DFT (r2SCAN) predicts that LaZn₂ (#191) has a density of 6.53 g/cm³, a cohesive energy of 2.66 eV/atom and a states at Fermi level of 0.916 per eV per atom.

r²SCAN+U gives BO₃W (#176) a largest atomic moment of 1.51 μB and a magnetisation of 0.00 T.

DFT (PBEsol) gives BeTe (F-43m) a formation energy of -0.35 eV/atom.

HSE06 with spin-orbit coupling where it matters, at 300 K predicts that antimony telluride (Sb₂Te₃) (#62) (carriers: electrons) has a density-of-states mass of the electrons in HSE06 of 1.35 mₑ.